Computed values

M-type GdO₄Ta (#15), F substituting for O (4-fold site), doped with 6.25% fluorine by PBEsol → unit-cell parameter a 6.998 angstrom, b lattice parameter 11.06 angstrom, cell parameter along the c axis 5.083 angstrom, mean nearest-neighbor distance dNN of the dopant site 2.079 angstrom, volume change per atom 1.528 %
As₄Ga₄InP(010) surface (#44), d_slab = 8.1 Å by r²SCAN → calculated E_gap 1.22 eV